Simulation summary

Crystal, Symmetry, Method, Calculated E_gap [eV]
NaAgTaSbO6, "R3, rhombohedral", PBE, 1.89
Ga3NAs2, "Imm2, orthorhombic", PBE, 0.00